According to r²SCAN+U, cubic Cu$_{3}$As$_{4}$O$_{6}$F$_{6}$ in I23 has a closest As–O contact distance of 1.81 angstrom and a closest Cu–F contact distance of 1.87 angstrom.